Simulation summary

Compound, Space group, System, Functional, Remark, Substitution energy [eV]
trigonal ordered Mg0.5Zn0.5O, No. 156, "Al incorporated on the Mg sublattice (AlMg), biaxial ε_∥ = -1.5% on (0001), doping level 1/9", SevenNet-l3i5 (machine-learned potential), -, -0.6
trigonal Ga5AlP4As2, No. 156, "Zn incorporated on the Ga sublattice (ZnGa) (site 3 of 5), 1 out of 15", GGA-PBE, doubtful, 0.7
Ba4Nb2O9, P63/m, "Pb substituting for Ba (site 3 of 3), 1 in 8", GGA-PBEsol, -, 3.7
orthorhombic ordered Ge0.875Si0.125, No. 31, "Al incorporated on the Si sublattice (AlSi), 1 out of 4", GGA-PBEsol, -, 0.2